DFT results

PbO2 (Pnma) by r2SCAN => cell parameter a 8.101 Å, length of lattice vector b 3.521 Å, unit-cell parameter c 5.642 Å
RuPt2NiAl4 (I4/mmm), Au substituting for Ni, 1 in 4 by r2SCAN => cell parameter a 5.799 Å, unit-cell parameter c 6.511 Å, average distance from the dopant site to its 14 nearest neighbors 2.854 Å, volume change per atom 1.635 %
GeSi5 (Pm), As-on-Ge substitution, 1/8 substitution by r2SCAN => cell parameter a 3.862 Å, length of lattice vector b 6.354 Å, unit-cell parameter c 10.21 Å, average distance from the dopant site to its 4 nearest neighbors 2.442 Å, volume change per atom -0.087 %
FeB2 (P63/mmc) by PBEsol => cell parameter a 2.787 Å, unit-cell parameter c 6.703 Å, mass density 5.704 g cm⁻³, ⟨d_NN⟩ 1.877 Å, minimum atomic pair distance r_min 1.784 Å
SbSI (C2/m), As substituting for S, 1 in 12 by r²SCAN+D3(BJ) => cell parameter a 12.82 Å, length of lattice vector b 4.053 Å, unit-cell parameter c 8.947 Å, average distance from the dopant site to its 3 nearest neighbors 2.708 Å, volume change per atom 0.425 %
ZrTaSe4 (P-3m1), Bi substituting for Se (next to 3 Ta), 1 in 16 by r²SCAN+D3(BJ) => cell parameter a 3.640 Å, unit-cell parameter c 12.55 Å, average distance from the dopant site to its 3 nearest neighbors 2.939 Å, volume change per atom 1.593 %
Mo4Ta5 (P-3m1), Nb-on-Ta substitution (site 3 of 3), 1/20 substitution by r2SCAN => cell parameter a 4.562 Å, unit-cell parameter c 8.383 Å, average distance from the dopant site to its 14 nearest neighbors 2.988 Å, volume change per atom -0.006 %
beta-Ga2Se3, Sc-on-Ga substitution (site 2 of 2), 1/20 substitution by HSE06 => cell parameter a 6.769 Å, length of lattice vector b 11.92 Å, unit-cell parameter c 6.718 Å, average distance from the dopant site to its 4 nearest neighbors 2.572 Å, volume change per atom 1.293 %
AlYGeO5 (Pbam), Cd-on-Al substitution, 1/4 substitution by r2SCAN => cell parameter a 7.307 Å, length of lattice vector b 8.455 Å, unit-cell parameter c 5.702 Å, average distance from the dopant site to its 6 nearest neighbors 2.135 Å, volume change per atom 3.995 %
NbRuC (P4/nmm) by r2SCAN => cell parameter a 3.092 Å, unit-cell parameter c 7.699 Å, mass density 9.294 g cm⁻³, ⟨d_NN⟩ 2.074 Å, mean nearest-neighbour (NN) distance of carbon for a coordination number of 6 2.164 Å
Ga2AlP3 (C222) by HSE06 => cell parameter a 5.464 Å, length of lattice vector b 16.40 Å, unit-cell parameter c 5.464 Å, mass density 3.518 g cm⁻³, ⟨d_NN⟩ 2.365 Å, mean nearest-neighbour (NN) distance of gallium for a coordination number of 4 2.367 Å
Co4ScMgB4 (P4/mmm) by r2SCAN => cell parameter a 3.456 Å, unit-cell parameter c 8.258 Å